Computed values

HfZrTi2Se8, sheet
functional: PBEsol
work function φ: 5.33 eV

AsP [P21/m], sheet, 4 layers
functional: rVV10
electron affinity (EA): 4.65 eV

PtI3 [P321]
functional: PBEsol
formation energy per atom: -0.22 eV per atom
experiment: Pt2I6 (phase not stated): formation enthalpy -168 kJ/mol

LiCl₂(100) slab [P1̄], t_film = 17.5 Å
functional: SG4
remark: doubtful: it includes the strain energy of another functional's geometry
specific surface energy: 0.10 J m-2

Hg₂CdS₂Se [Cmc2₁], selenium-site chlorine (ClSe), substitution level 1/6
functional: PBEsol+D3(BJ)
remark: doubtful: it includes the strain energy of another functional's geometry
substitutional energy: -0.09 eV

Al₂PdPt₂Zr₃Mg(010) slab [Amm2], t_film = 12.4 Å
functional: MACE-MPA-0 (machine-learned potential)
specific surface energy: 1.83 J m-2

MnAl12 [Im-3], V substituting for Mn, 1 in 4
functional: PBEsol
D(E) averaged from about 0.4 eV below to about 0.4 eV above E_F: 0.349 states/eV per atom

Zn₃Ti₃N [Fd3̄m], titanium-site manganese (MnTi), substitution level 1/12
functional: PBEsol
substitutional energy: 1.32 eV